Computed values

formula & case & method & remark & result \\
\hline
gaseous GeMe(OH)3 & name: trihydroxy(methyl)germane & ωB97M-V//ωB97X-D3(BJ) & not checked against measurements & ionisation energy (vertical) 11.00 eV; adiabatic ionization energy 10.18 eV \\
gaseous Mo(NtBu)Br2 & name: dibromo(tert-butylimido)molybdenum & r2SCAN-D4//ωB97X-D3(BJ) & not checked against measurements & ionisation energy (vertical) 7.71 eV; adiabatic ionization energy 7.52 eV; VEA 1.32 eV \\
gaseous HfMeCl & name: chloro(methyl)hafnium & ωB97M-V//ωB97X-D3(BJ) & not checked against measurements & ionisation energy (vertical) 7.33 eV; adiabatic ionization energy 6.99 eV; VEA 0.65 eV; adiabatic EA 0.80 eV \\
gaseous AlBr3 & name: aluminium tribromide & PBE0-D3(BJ)//ωB97X-D3(BJ) & - & ionisation energy (vertical) 10.40 eV; adiabatic ionization energy 10.26 eV \\